| Crystal | Space group | System | Functional | Remark | Effective carrier density derived from the magnitude of the averaged Hall coefficient at 295 K [×10²² cm⁻³] | Hall mobility at 295 K divided by the mean free path in nm [cm2/V·s] |
|---|---|---|---|---|---|---|
| cubic Laves phase Al2Y | - | r2SCAN structure | LAK + Boltzmann transport with a constant mean free path | the same calculation in r2SCAN missed its lab check | 2.06 | 1.67 |
| Pt5HgP | P4/mmm | r2SCAN structure | LAK + Boltzmann transport with a constant mean free path | the same calculation in r2SCAN missed its lab check | 1.70 | 2.29 |
| Zr5Sb3Se | P63/mcm | r2SCAN structure | r2SCAN + spin-orbit coupling + Boltzmann transport with a constant mean free path | the same calculation in r2SCAN missed its lab check | 2.82 | 1.03 |
| Lu2 Ni1 Sn6 | Cmmm | r2SCAN structure, axes a < c < b | LAK + Boltzmann transport with a constant mean free path | the same calculation in r2SCAN missed its lab check; so anisotropic that a polycrystal's value can lie far from the mean | 1.67 | 1.97 |